{"formula": "amorphous InGaZnO4", "case": "O atom (neighbours Zn at 1.92 Å (which has 4 O), In at 2.06 Å (5 O), In at 2.18 Å (6 O); 2.48 Å from the defect) at interstitial H (charge 0; as H on metal; nearest metals Zn at 1.7 Å, Zn at 1.8 Å, In at 2.4 Å, Zn at 2.5 Å and In at 3.2 Å)", "xc": "LAK on r2SCAN geometries", "remark": "a learned potential made the glass; this form is never the stable one in HSE06", "¹⁷O a_iso [MHz]": -24.1, "oxygen-17 principal hyperfine parameter A of smallest magnitude [MHz]": -5.9, "intermediate-magnitude ¹⁷O A-tensor principal component [MHz]": -6.5, "¹⁷O hyperfine coupling A_zz (largest-magnitude principal value) [MHz]": -60.0}